Task: estimate the r2SCAN+D3(BJ) result for Ba2AuAs [Fm-3m].
Answer: volume 31.5 Å³/atom

Task: estimate the PBEsol result for cubic Pd2CsH [Fd-3m, No. 227].
Answer: volume 17.9 Å³/atom

Task: estimate the HISS+SOC result for Sc4GaPS2 [P2/m].
Answer: volume 18.8 Å³/atom

Q: What does PET-OMat-S (machine-learned potential) give for tetragonal Hg2SSe [I-42d, No. 122]?
A: The volume is 28.8 Å³/atom.

Q: What does PET-OMat-S (machine-learned potential) give for monoclinic Pb6S3SeTe2 [C2/m, No. 12]?
A: The volume is 30.2 Å³/atom.

Q: What does PET-MAD-S 1.6 (machine-learned potential) give for InGa3AlAs2Sb3 [Cm] (at 1.5 GPa)?
A: The volume is 26.7 Å³/atom.

Task: estimate the r2SCAN result for NaAg2BiBr3Cl3 [P1].
Answer: volume 28.2 Å³/atom

Q: What does HSE12 give for trigonal CdMg2O3 [P-3m1, No. 164] (at p = 2 GPa)?
A: The volume is 10.3 Å³/atom.